First-principles data

LAK on r2SCAN geometries predicts that a Ga atom (bonded to 6 O at 1.92 to 2.15 Å) in amorphous Ga2O3 (defect-free, quenched sample 7) (remark: such values missed their lab check; a learned potential made the glass) has a ⁷¹Ga C_Q of 18.8 MHz.

LAK on r2SCAN geometries gives a Ga atom (bonded to 4 O; 3.34 Å from the defect) at an O vacancy with one H 2.2 Å away (charge -1; as H on metal; the missing O was bonded to 2 Ga and 1 Zn; the metals nearest to the vacant site are Ga at 1.2 Å, Zn at 1.9 Å, Ga at 2.4 Å, Ga at 2.7 Å and Zn at 3.1 Å) in amorphous gallium-zinc oxide (2:1 Ga:Zn) (remark: such values missed their lab check; a learned potential made the glass; metals trap two of the electrons) a ⁷¹Ga C_Q of 22.4 MHz.

r²SCAN gives a Ga atom (bonded to 5 O; 2.48 Å from the defect) at an O vacancy (charge +2; the missing O was bonded to 3 Ga; nearest metals Ga at 1.8 Å, Ga at 2.0 Å, Ga at 2.3 Å, Ga at 2.5 Å and Ga at 3.2 Å) in amorphous In-Ga oxide (In:Ga = 1:5) (remark: such values missed their lab check; a learned potential made the glass; includes a lasting rearrangement of the glass) a ⁷¹Ga C_Q of 22.5 MHz and an EFG asymmetry parameter η of 0.28.

r2SCAN with semicore states gives a Ga atom (bonded to 4 O at 1.81 to 1.93 Å) in amorphous gallium-zinc oxide (5:1 Ga:Zn) (undefected host, quenched structure no. 3) (remark: such values missed their lab check; a learned potential made the glass; the sign means little, as η is near 1) a ⁷¹Ga C_Q of 22.1 MHz.